{"compound": "orthorhombic ordered Sc0.6Ga0.2Al0.2N", "space_group": "Imm2", "system": "(010) surface plane, 4.4 Å thick film", "method": "r2SCAN", "ionisation energy [eV]": 4.04}
{"compound": "monoclinic AgNCO", "space_group": "P21/m", "system": "substitutional antimony on the silver site, sublattice concentration 1/8", "method": "r2SCAN+D3(BJ)", "net spin magnetic moment per cell [Bohr magnetons]": 2, "maximum spin magnetic moment on a single atom [Bohr magnetons]": 0.479}
{"compound": "TiHf5C5N", "space_group": "P2/m", "system": "neutral N interstitial, 24-atom cell", "method": "r2SCAN", "electronic density of states near the Fermi level (within about 0.4 eV) [states/eV per atom]": 0.203}
{"compound": "tetragonal Ba3Ga2", "space_group": "P4/mbm", "method": "r2SCAN", "a [Å]": 8.710, "c [Å]": 5.223}
{"compound": "rhombohedral Rb2MnHgCl6", "space_group": "R-3", "method": "r2SCAN+rVV10", "remark": "not the ground state", "conduction-band effective mass [m_e]": 0.34}
{"compound": "monoclinic Li2RaGeTe3Se", "space_group": "Cm", "method": "PBEsol", "enthalpy of formation [eV per atom]": -0.89}
{"compound": "monoclinic Fe2Co3Pt4", "space_group": "C2/m", "system": "(001) surface plane, 7.5 Å thick film", "method": "PBEsol", "mean nearest-neighbour (NN) spacing [Å]": 2.475, "z_max − z_min of the slab's atomic positions [Å]": 6.253, "shortest nearest-neighbor distance [Å]": 2.450}
{"compound": "rhombohedral Ti4Ru", "space_group": "R-3m", "system": "(10-10) surface plane, 6.4 Å thick film", "method": "r2SCAN", "mean nearest-neighbour (NN) spacing [Å]": 2.535, "z_max − z_min of the slab's atomic positions [Å]": 5.211, "shortest nearest-neighbor distance [Å]": 2.392}
{"compound": "hexagonal vanadium diboride", "system": "substitutional chlorine on the boron site, sublattice concentration 1/16", "method": "WC", "electronic density of states near the Fermi level (within about 0.4 eV) [states/eV per atom]": 0.468}
{"compound": "monoclinic PbMgAsO4F", "space_group": "C2/c", "method": "HSE06", "theoretical E_gap [eV]": 4.75}
{"compound": "tetragonal ordered ScHf0.5Zr2.5N4", "space_group": "I4/mmm", "method": "PET-OMat-S (machine-learned potential)", "bulk elastic modulus [GPa]": 229}
{"compound": "ZrRu2Si2", "space_group": "I4/mmm", "system": "neutral Ru vacancy, 25-atom cell", "method": "r2SCAN", "mean outward relaxation of the nearest neighbours around the defect [Å]": -0.214, "maximum change in position of a host atom [Å]": 0.216}
{"compound": "rhombohedral MnCo2Al4", "space_group": "R-3m", "system": "neutral native aluminum interstitial, supercell of 42 atoms", "method": "PBEsol+DMFT", "maximum long-time d-shell magnetic moment in the paramagnetic phase [Bohr magnetons]": 2.520, "max. d-shell μ_inst [Bohr magnetons]": 2.881}
{"compound": "KLi2F3", "space_group": "I4/mmm", "method": "PBEsol", "theoretical E_gap [eV]": 6.92}
{"compound": "tetragonal ZrSnSiGeO8", "space_group": "I-4m2", "method": "GW (G₀W₀@r2SCAN)", "theoretical E_gap [eV]": 5.29}
{"compound": "triclinic Fe9Al7In5", "space_group": "P1", "method": "PBEsol", "average distance d_avg from In to the 6 nearest atoms [Å]": 2.674}